First-principles data

When Al₃GaTe₁₀ (space group P1) is calculated with r2SCAN+D3(BJ), the energy of mixing from Al2Te5 and Ga2Te5 in the C2/m structure is 0.732 meV/atom.